* ScMn₃Si (scandium manganese silicide) (C2/m): r²SCAN net moment 0.00 μB/atom
* MnSi₂ (manganese disilicide) (P4/mmm): r²SCAN net moment 0.00 μB/atom
* Ca₇B₂ (calcium boride) (P4/mmm): r²SCAN (remark: the magnetic order is undecided) net moment 0.02 μB/atom
* intermetallic MgPdCu (P2₁/m): r²SCAN net moment 0.00 μB/atom
* ZnBe2Te3 (P63/mmc): r2SCAN+rVV10 net moment 0.00 μB/atom
* SrReO₃ (strontium rhenium oxide) (Cmc2₁): r²SCAN net moment 0.60 μB/atom
* As₆F₆ (R3̄m): r2SCAN+rVV10 net moment 0.00 μB/atom
* BiCrO3 (Ima2): r2SCAN+U net moment 0.00 μB/atom; vs measured: BiCrO3 (C2/c): saturation moment per atom = 0.01 μB (in a saturating field, approximate weak net moment of antiferromagnet, below 120 K)
* intermetallic NiCu₆Sn (Pmmn): r²SCAN net moment 0.00 μB/atom
* ScAuGe (scandium gold germanide) (Pnma): r2SCAN+D4 net moment 0.00 μB/atom
* BMo₃N₅ (P1̄): r²SCAN net moment 0.00 μB/atom
* CaCu₃MnO₁₂Tc₃ (R3̄): r2SCAN+U net moment 0.15 μB/atom
* Mg₂Sc₃TiS₈ (magnesium scandium titanium sulfide) (R3̄m): HSE06 (remark: the magnetic order is undecided) net moment 0.07 μB/atom
* Bi₂CsLiNaY (Pmmn): r²SCAN net moment 0.00 μB/atom
* Y₂Cu₂MgS₅ (yttrium copper magnesium sulfide) (P2₁/c): r²SCAN net moment 0.00 μB/atom
* GeNiO₃ (Pna2₁): r2SCAN+U net moment 0.00 μB/atom